Calculated properties

Sc₂MgN (P6₃/mmc) / PBEsol / average surface energy of the equilibrium crystal shape: 1.24 J/m2 / percentage of total facet area from the dominant form in the equilibrium morphology: 40 % / particle flatness (Wulff model): 1.08 / equilibrium crystal shape (ECS) elongation: 1 / sphericity of the Wulff shape: 0.93 / ΔEf (5 nm particle): -0.872 eV per atom
Ca4TeS3 (I4/mmm) / r²SCAN / density: 3.12 g/cm3 / energy relative to competing phases: 78 meV/atom / E_coh: 4.68 eV per atom
MgCdZn₂Se₄ (I4̄2m), Al interstitial (Alᵢ) / the study of a defect (r²SCAN+rVV10, against HSE06's band edges) / energy of formation of the defect with the Fermi energy at the gap centre, in the growth limit that favours it: 2.16 eV / energy to form the interstitial from its elemental reservoir at a mid-gap Fermi level: 1.72 eV
Sc₅AsTe₅ (C2/m) / r²SCAN+rVV10 / V/N: 26 A^3/atom
Na₈Tl₇Ni₈ScF₄₈ (P312), (101̄0) face / r²SCAN (remark: may be polar) / surface energy γ: 0.8 J/m2
Ca₃Au₃In (Pnma) / r²SCAN / shear modulus: 21 GPa / Young's modulus (Y): 57 GPa
Hg₆Tl₂Te (Fmmm) / r²SCAN / shear modulus: 4 GPa / Young's modulus (Y): 12 GPa
double perovskite Sr₂NdTaO₆, (101̄) face / r²SCAN (remark: with the H2O split) / cation-site H₂O adsorption energy: -2.11 eV / relative energy of adsorption ΔEad(CO) − ΔEad(H₂O) at a surface metal or metalloid ion: 1.73 eV
LiBaP (P6₃/mmc) / r²SCAN (remark: another defect is cheaper) / E_form of the lowest-energy stoichiometric antisite pair: 2.42 eV
sulfur dioxide (Aea2), (101) face / r²SCAN+rVV10 / surface energy γ: 0.2 J/m2
LaGeSe3 (P21/c) / r²SCAN+rVV10 / V/N: 27 A^3/atom
Sr3In3Al (Imm2) / r²SCAN+rVV10 / shear modulus: 22 GPa / Young's modulus (Y): 53 GPa